First-principles data

compound; space group; functional; spectral extent of optical hyperbolicity [eV]; interband ε2 averaged over 800–2500 nm
YAu2Zn; R-3m; r2SCAN; 0.00; 21
PdAuS2; R-3m; r2SCAN; 0.05; 8.5
Mg3In3Sn2; Pmmm; r2SCAN; 0.00; 62
Y2RhGa; P2_1/m; r2SCAN; 0.00; 37
Ni9Zn2Ge; P4/mmm; r2SCAN; 0.00; 60
NaZr2AsTe2; R-3m; r²SCAN+rVV10; 0.93; 5.1
BaNiCuSi; P6_3mc; r2SCAN; 0.00; 19
CaMg2Rh2; P4/mbm; r2SCAN; 0.00; 35
Sr2Pd4GeSb3; P-4m2; r2SCAN; 0.00; 30
LaGa5; I4/mmm; r2SCAN; 0.00; 51
Ca5AgSn4; P4/mmm; r2SCAN; 0.01; 25
Nb5PdPt4; P4/mmm; r2SCAN; 0.00; 35
Mg2Pd3Si; R-3m; r2SCAN; 0.00; 49
TiFeCo6; P4/mmm; r2SCAN; 0.00; 53
TiPd8Cu2; C2/m; r2SCAN; 0.00; 63
Yb2CuGe6; Amm2; r2SCAN; 0.00; 54
Sr2InSn3; Cm; r2SCAN; 0.00; 32
Pd3Pt4Ge; I4/mmm; r2SCAN; 0.00; 76
Zr5Co2Au2; Cmce; r2SCAN; 0.00; 47
Sr5Pd3; I4/mcm; r2SCAN; 0.00; 26
AgBi2PtO6; R3; r2SCAN; 0.00; 4.4
La3MgO; Cmmm; r²SCAN+rVV10; 0.00; 40
ScGaSn; Cmcm; r2SCAN; 0.00; 43
SrLaPdAg; Amm2; r2SCAN; 0.00; 26
TmCd3; Cmcm; r2SCAN; 0.00; 37
Y3ZrIr8; R3m; r2SCAN; 0.00; 60
ordered La2Br2.5Cl0.5; C2/m; r²SCAN+rVV10; 0.15; 18
Sc4ZnGeC2; P-6m2; r2SCAN; 0.35; 18
BaPd3Au2; P6/mmm; r2SCAN; 0.00; 18
CaLaNi8B2; P6/mmm; r2SCAN; 0.00; 46
Fe5NiSi2; P-4m2; r2SCAN; 0.00; 17
NbSeS; P-3m1; r²SCAN+rVV10; 0.00; 2.7